Computed values

Formula  Space group  Case  Theory  Remark  Computed direct gap E$_{g}$,dir [eV]
ordered Sn$_{0.75}$Ge$_{0.25}$SSe  #6  2D form, N = 2 layers  optB88-vdW  -  0.631
Ba$_{2}$PN$_{3}$ (110)  #63  thickness t = 10.9 Å  HSE  -  1.683
CsKNaP  #164  -  DFT-LDA  -  0.663
Ba2ZnAsSb  P21/m  (100) surface, 14.9 Å film  HISS  -  1.220
InAl$_{2}$AsSb$_{2}$ (010)  #44  thickness t = 6.5 Å  TASK  -  1.020
ordered LiBaP$_{0.5}$Sb$_{0.5}$  #187  -  r²SCAN  -  1.161
SnZrBr6  R-3  (11-20) surface, 13.6 Å film  rMS-RPBEl  doubtful: the cells may differ in a second way, such as a distortion that only some of them made, so their differences needn't come from the stated change  2.642
Ba₂AuN(11-20) slab  R-3m, No. 166  6.0 Å thick layer  r²SCAN  -  0.577
SnGe$_{2}$Se$_{2}$Te (110)  #36  thickness t = 11.4 Å  HSE  -  1.468
ordered Cd$_{0.5}$Zn$_{0.5}$S$_{0.75}$Te$_{0.25}$ (11-20)  #160  thickness t = 6.1 Å  HSE  -  2.690
Rb2HgGeSe4  I-42m  (001) surface, 6.9 Å film  HSE  -  1.203
MgZrNi$_{2}$Bi$_{2}$ (110)  #122  thickness t = 8.7 Å  HSE12s  -  0.277
ScCuSe$_{2}$ (100)  #12  thickness t = 12.5 Å  HSE12s  -  1.745
Ra$_{2}$TeF$_{2}$ (100)  #139  thickness t = 8.9 Å  HSE  -  0.946
Pb$_{3}$S$_{2}$Se (010)  #11  thickness t = 4.2 Å  HSE  -  2.490
LiNbWO$_{6}$ (100)  #113  thickness t = 9.4 Å  HSE  -  4.434